| compound | system | method | remark | result |
|---|---|---|---|---|
| Ti(CH2)Cl3(a) → TiCl3(a) + CH2(a) at the Al-terminated Al3Ti(110) surface | - | RPBE//rev-vdW-DF2 | - | activation barrier relative to the adsorbed reactant 0.65 eV |
| amorphous InGaZnO4 of low density (4.75 g/cm³) | In atom (neighbours O at 2.08, 2.10, 2.11 and 2.38 Å; nearest metal Ga at 3.04 Å; 1.92 Å from the defect) at an O vacancy (charge +1; the missing O was bonded to 1 In and 1 Ga; nearest metals Ga at 1.9 Å, In at 1.9 Å, In at 3.2 Å, Zn at 3.5 Å and Zn at 3.9 Å) | DFT (r2SCAN) | not checked against measurements; a learned potential made the glass; this method's Ga and In couplings were 30 to 70% too small in two measured radicals; the isotropic part lacks core polarization; this form is never the stable one in HSE06 | isotropic ¹¹⁵In HFCC 1480 MHz; principal hyperfine parameter A_ii of ¹¹⁵In (smallest in magnitude) 1407 MHz; ¹¹⁵In A-tensor principal value (middle by absolute value) 1411 MHz; principal ¹¹⁵In hyperfine coupling constant of greatest magnitude 1623 MHz |